Crystal & Space group & Theory & Result \\
\hline
ScGaO$_3$ & #161 & DFT (PBE) & calculated smallest direct gap 3.668 eV \\
Pd$_8$GeSi$_7$ & #8 & DFT (PBEsol) & mean distance from the Pd site to its 10 nearest neighbours 2.660 Å \\